Computed values

Formula  Case  Theory  Remark  Change in transition-state energy from the clean surface, with both energies relative to the gas [eV]
the reaction WCl6* → WCl5* + Cl* on Si-terminated tetragonal WSi2(112) precovered with 18.5 W per nm²  1.24 nm² cell  RPBE//rev-vdW-DF2  the layer is metastable; only an estimate, as no saddle converged; the clean surface's value is doubtful; it binds differently on the clean surface  -2.63
reaction Ni(iPr-amd)2* → Ni(iPr-amd)* + iPr-amd* on Ni/Si-terminated NiSi(111) precovered with 3.9 Cl per nm²  1.54 nm² cell, iPr-amd: N,N'-diisopropylacetamidinate  rev-vdW-DF2  this method missed its lab check on clean surfaces' barriers; the saddle has no imaginary mode on a rigid slab; the layer rearranges into a higher form than its reference, and a lower one may exist; the search may have missed a lower arrangement of the layer; the clean surface was searched harder than the layer; it binds differently on the clean surface; the clean surface's value is doubtful  0.91